At the VASP (HSE06 single points, Freysoldt) level, threefold-coordinated oxygen vacancy adjacent to Sn in polar HfO2 at Δμ(O) = −2 eV shows a first-electron trap depth of 3.30 eV, an optical ionization energy of the first trapped electron of 4.88 eV and an effective correlation energy U_eff of -0.258 eV.